Nb6ZnBi2 (space group P-62m, hexagonal)
functional: mBEEF
density of states N(E) averaged over approximately E_F ± 0.2 eV: 0.650 states/eV per atom

GeSi7C2 (space group Imm2, orthorhombic), in the SnSi7C2 lattice
functional: HSE06
density of states N(E) averaged over approximately E_F ± 0.2 eV: 0.183 states/eV per atom

B2 iron monosilicide, +0.5% (111) biaxial strain
functional: HSE06
remark: doubtful: the k-mesh, or the interpolation on it, may be too coarse
density of states N(E) averaged over approximately E_F ± 0.2 eV: 0.047 states/eV per atom

Hf4Mn (space group Ibam, orthorhombic), -0.5% (001) biaxial strain
functional: r²SCAN
density of states N(E) averaged over approximately E_F ± 0.2 eV: 0.988 states/eV per atom
degree of spin polarisation around E_F: -6.59 %
maximum local spin moment: 1.756 μ_B

NbAu2Zn (space group Fm-3m, cubic)
functional: LDA
density of states N(E) averaged over approximately E_F ± 0.2 eV: 0.627 states/eV per atom
average Fermi velocity: 4.194 10⁵ m/s

TaAu6Sb (space group P4/mmm, tetragonal)
functional: TM
density of states N(E) averaged over approximately E_F ± 0.2 eV: 0.735 states/eV per atom

BaMn2NP (space group Cmcm), at 10 GPa
functional: mBEEF
remark: not the ground state
density of states N(E) averaged over approximately E_F ± 0.2 eV: 0.551 states/eV per atom
degree of spin polarisation around E_F: 8.88 %

Mo2Co3Si4 (space group Imm2, orthorhombic), +1.2% (001) biaxial strain
functional: PBEsol
density of states N(E) averaged over approximately E_F ± 0.2 eV: 0.769 states/eV per atom
total energy per atom referenced to zero strain: 3.997 meV atom⁻¹
direction-averaged in-plane stress σ_ip (positive for tension): 4.072 GPa

PbSnGePAs (space group P1, triclinic), in the CdSnGePAs lattice
functional: r²SCAN
density of states N(E) averaged over approximately E_F ± 0.2 eV: 0.304 states/eV per atom

TiAg5 (space group Cmmm)
functional: PBEsol
density of states N(E) averaged over approximately E_F ± 0.2 eV: 0.789 states/eV per atom
degree of spin polarisation around E_F: 31.39 %
Voigt–Reuss–Hill shear modulus: 37.02 GPa
Young's modulus (Voigt–Reuss–Hill average): 100.7 GPa
maximum local spin moment: 0.787 μ_B
ν (Hill average): 0.360

tetra-auricupride (AuCu), -4.5% (100) biaxial strain
functional: r²SCAN
density of states N(E) averaged over approximately E_F ± 0.2 eV: 0.249 states/eV per atom
average Fermi velocity: 12.29 10⁵ m/s
direction-averaged in-plane stress σ_ip (positive for tension): -3.174 GPa

WIr2Co (space group Amm2, orthorhombic)
functional: LDA
density of states N(E) averaged over approximately E_F ± 0.2 eV: 0.778 states/eV per atom
degree of spin polarisation around E_F: 2.26 %
maximum local spin moment: 0.308 μ_B

Fe5RhPt2 (space group I4/mmm, tetragonal), +1% (001) biaxial strain
functional: r²SCAN
density of states N(E) averaged over approximately E_F ± 0.2 eV: 0.832 states/eV per atom
degree of spin polarisation around E_F: -63.31 %
maximum local spin moment: 3.067 μ_B

CrPt5 (space group P4/mmm, tetragonal)
functional: r²SCAN
density of states N(E) averaged over approximately E_F ± 0.2 eV: 1.173 states/eV per atom
degree of spin polarisation around E_F: 39.76 %
maximum local spin moment: 3.007 μ_B

Ti5MoCu2 (space group I4/mmm, tetragonal)
functional: r²SCAN
density of states N(E) averaged over approximately E_F ± 0.2 eV: 1.263 states/eV per atom

4H-silver
functional: r²SCAN
density of states N(E) averaged over approximately E_F ± 0.2 eV: 0.264 states/eV per atom
average Fermi velocity: 14.40 10⁵ m/s